Calculated properties

Compound & Case & Functional & Fractional contribution of the defect's aluminum atom to the kinetic energy of the mode & Fractional contribution to the kinetic energy of the mode from one nitrogen atom located 1.84 Å from the defect aluminum & Fraction of the mode's kinetic energy on a nearby Ga atom (larger contribution of 2 such atoms) & Modal KE fraction (nearby Ga, lower value of 2) & Fractional contribution of the defect's nitrogen atom to the kinetic energy of the mode & Fractional contribution to the kinetic energy of the mode from one nitrogen atom located 1.85 Å from the defect aluminum \\
\hline
hexagonal GaN & N_i-Al_Ga, charge +2, C1 symmetry, local vibrational mode: the 7th highest of 8, in a phonon gap & r2SCAN & 0.46 & 0.11 & 0.06 & 0.06 & 0.04 & 0.04 \\